reaction WH2Cp2(g) + 4/17 (CH3)3CNH2(g) → W(s) + 62/17 CH3CCH(g) + 2/17 N2(g) by ωB97M(2) with measured sublimation enthalpies (remark: the same calculation in ωB97M-V missed its lab check) → ΔrH(298 K) 5.19 eV
reaction Co(acac)2(g) + CH3OH(g) → Co(s) + 4 C2H4(g) + 2 CO2(g) + HCHO(g), acac: acetylacetonate by ωB97M(2) with measured sublimation enthalpies (remark: the same calculation in ωB97M-V missed its lab check) → ΔrH(298 K) 3.03 eV
the reaction 5 MoH2Cp2(g) + 9 SiH2Cl2(g) → Mo5Si3(s) + 10 CpH(g) + 6 SiHCl3(g) + 6 H2(g) by ωB97M-V with measured sublimation enthalpies and rev-vdW-DF2's formation energy of the solid (remark: this method missed its lab check) → ΔrH(298 K) -5.69 eV
net deposition reaction WCl6 (g) + 7 SiHCl3 (g) -> WSi2 (s) + 5 SiCl4 (g) + 7 HCl (g) by CCSD(T) with measured sublimation enthalpies and rev-vdW-DF2's formation energy of the solid → ΔrH(298 K) -0.64 eV
reaction 2 Cu(P(CH3)3)(acac)(g) → Cu(s) + Cu(acac)2(g) + 2 P(CH3)3(g), acac: acetylacetonate by ωB97M-V with measured sublimation enthalpies (remark: this method missed its lab check) → ΔrH(298 K) 0.35 eV
overall deposition reaction Co(CO)3(NO)(g) + 2 SiH2I2(g) → CoSi2(s) + 3 CO(g) + NO(g) + 4 HI(g) by ωB97M-V with measured sublimation enthalpies and rev-vdW-DF2's formation energy of the solid (remark: this method missed its lab check) → ΔrH(298 K) 1.32 eV
reaction Rh(Me-amd)(CO)2(g) + AlH3(N(CH3)3)(g) → Rh(s) + AlH2(Me-amd)(g) + N(CH3)3(g) + 2 CO(g) + 1/2 H2(g), Me-amd: N,N'-dimethylacetamidinate by CCSD(T) with measured sublimation enthalpies → ΔrH(298 K) -0.27 eV
reaction Ni(Me-amd)2(g) + 4 Zn(C2H5)2(g) → Ni(s) + 4 Zn(g) + 10 C2H4(g) + 4 HCN(g) + 7 H2(g), Me-amd: N,N'-dimethylacetamidinate by CCSD(T) with measured sublimation enthalpies → ΔrH(298 K) 13.88 eV
the reaction Ru(dmpd)2(g) + 3 HCHO(g) → Ru(s) + 2 CH3CCH(g) + 4 C2H2(g) + 3 CO(g) + 6 H2(g), dmpd: 2,4-dimethylpentadienyl by ωB97M(2) with measured sublimation enthalpies (remark: the same calculation in ωB97M-V missed its lab check) → ΔrH(298 K) 12.60 eV
the reaction Ni(tmeda)Cl2(g) + 3 SiH4(g) → NiSi2(s) + tmeda(g) + SiCl2(g) + 6 H2(g), tmeda: tetramethylethylenediamine by CCSD(T) with measured sublimation enthalpies and rev-vdW-DF2's formation energy of the solid → ΔrH(298 K) -0.17 eV
reaction PtF6(g) + 2 NH3(g) → Pt(s) + N2(g) + 6 HF(g) by ωB97M-V with measured sublimation enthalpies (remark: this method missed its lab check) → ΔrH(298 K) -10.10 eV
reaction MoH2Cp2(g) + 2 SiH3CH3(g) → MoSi2(s) + 12/5 CpH(g) + 24/5 H2(g) by ωB97M(2) with measured sublimation enthalpies and rev-vdW-DF2's formation energy of the solid (remark: the same calculation in ωB97M-V missed its lab check) → ΔrH(298 K) 0.31 eV
reaction RuCp2(g) + 5/2 AlH(CH3)2(g) → RuAl(s) + 3/2 Al(CH3)3(g) + 7/2 CH3CCH(g) by CCSD(T) with measured sublimation enthalpies and rev-vdW-DF2's formation energy of the solid → ΔrH(298 K) 2.21 eV
reaction Ir(hfac)(CO)2(g) + 25/2 H2(g) → Ir(s) + 2 CO2(g) + 5 CH4(g) + 6 HF(g), hfac: hexafluoroacetylacetonate by ωB97M(2) with measured sublimation enthalpies (remark: the same calculation in ωB97M-V missed its lab check) → ΔrH(298 K) -9.03 eV